DFT results

Calculations on an O atom (bonded to 1 In, 2 Ga and 1 Zn; 2.77 Å from the defect) at an O vacancy holding two H (charge 0; as two H on metals; the missing O was bonded to 3 Ga; nearest metals Ga at 1.6 Å, Ga at 2.1 Å, Ga at 2.8 Å, Ga at 2.9 Å and Zn at 3.3 Å) in InGaZnO₄ quenched into the amorphous state at 3 K ps⁻¹ with LAK on r2SCAN geometries (remark: such values missed their lab check; a learned potential made the glass; includes a lasting rearrangement of the glass; the sign means little, as η is near 1) yield a ¹⁷O QCC (C_Q) of 2.62 MHz.